Ta5NbC6 (100) surface in C2/m, 4.7 Å thick film; DFT (PBEsol); nearest-neighbor distance averaged over all atoms: 2.165 Å; vertical distance between the film's topmost and bottommost nuclei: 3.183 Å; min. internuclear distance: 2.108 Å
ordered Hf0.5Ti0.5Si2 in Amm2; DFT (PBEsol); lattice parameter along the a axis: 3.597 Å; cell parameter along the b axis: 3.582 Å; c-axis length: 13.89 Å; theoretical density: 6.283 g cm⁻³; nearest-neighbor distance averaged over all atoms: 2.520 Å; min. internuclear distance: 2.400 Å
AuCuSn2 in P-6m2, neutral vacancy on the Sn sublattice (V_Sn) (next to 6 Au), 32 atoms per supercell; DFT (PBEsol); average outward movement of the atoms coordinating the defect site: 0.030 Å; largest displacement of a host atom: 0.112 Å
HfPtS2Se2 (110) surface in Imm2, 10.6 Å thick film; BLYP; theoretical direct gap E_g,dir: 0.329 eV
FeB-type titanium monosilicide (100) surface in Pnma, 13.1 Å thick film; BLYP; work function Φ: 2.75 eV
Ge2STe in Pm, neutral Ge interstitial, 32-atom cell, from the pure elements; vdW-DF-cx (remark: doubtful: it includes the strain energy of another functional's geometry); defect formation energy: 1.20 eV
orthorhombic germanium(II) sulfide, 2D slab, 2 layers thick; rev-vdW-DF2; cleavage energy E_cl: 0.50 J/m²
9R metallic lithium (11-20) surface, 7.7 Å thick film; DFT (r2SCAN); work function Φ: 2.85 eV; vs experiment: Li (bcc, Im-3m): work function = 2.9 eV (polycrystal, field emission)
quicksilver (11-20) surface in P6_3/mmc, 21.1 Å thick film; DFT (PBEsol) (remark: doubtful); vertical distance between the film's topmost and bottommost nuclei: 19.38 Å
BeZnS2 in P-4m2; DFT (PBE); mean atomic volume: 17.2 Å^3/atom
Li2Zn3Te4 in P-43m; DFT (PBEsol); m_e*: 0.11 m_e
NbMnGe4, thin film exposing the (100) face, film thickness ca. 8 Å, Miller indices {001} referred to the underlying tetragonal lattice; WC; D(E) averaged from about 0.2 eV below to about 0.2 eV above E_F: 0.706 states/eV per atom; spin polarisation in the vicinity of the Fermi level: 3.70 %; largest on-site spin moment: 2.071 μB
β-Sn3N4 in P63/m, C substituting for N (site 1 of 2), 1 in 16; DFT (PBEsol); total spin magnetic moment of the cell: 1 μB; largest on-site spin moment: 0.371 μB
SiTiN2 in R-3m, Mn-on-Ti substitution (Mn_Ti), substituted fraction x = 1/7; optB88-vdW; D(E) averaged from about 0.4 eV below to about 0.4 eV above E_F: 0.257 states/eV per atom; spin polarisation in the vicinity of the Fermi level: 10.01 %; total spin magnetic moment of the cell: 3.159 μB; largest on-site spin moment: 3.305 μB
Na2Au in I4/mcm; r²SCAN+SOC; D(E) averaged from about 0.2 eV below to about 0.2 eV above E_F: 0.297 states/eV per atom
ZnWO4 in P2/c, (001) surface, 9.8 Å film; DFT (PBE); EA: 4.85 eV
TiNiGeV (100) surface in Pmn2_1, 4.2 Å thick film; DFT (PBEsol); nearest-neighbor distance averaged over all atoms: 2.380 Å; vertical distance between the film's topmost and bottommost nuclei: 2.671 Å; min. internuclear distance: 2.246 Å
MgZn5Te6 in P1, I substituting for Te (site 6 of 6), 1 in 12; WC (remark: doubtful: it includes the strain energy of another functional's geometry); substitution energy: 0.94 eV
hcp Mg in P63/mmc, (0001) surface, 7.7 Å film; DFT (PBEsol); surface energy: 0.62 J/m²; vs experiment: Mg (P63/mmc): mean surface energy = 0.79 J/m²
SnHfO3 in R-3; DFT (r2SCAN) (remark: doubtful: it includes the strain energy of another functional's geometry); formation energy from the elements: -2.81 eV/atom
ordered Ba0.5Ca0.5F2 (11-20) surface in R-3m, 8.4 Å thick film; HSE06@PBE; theoretical energy band gap: 7.50 eV
Sn2AsBr in Pmn2_1, 2D slab, 2 layers thick; DFT (LDA); ionization potential: 5.38 eV
silver chromium disulfide (11-20) surface in R3m, 3.5 Å thick film; DFT (PBEsol); work function Φ: 4.81 eV
TiNbS4 in Cmmm; DFT (PBEsol); formation energy from the elements: -1.10 eV/atom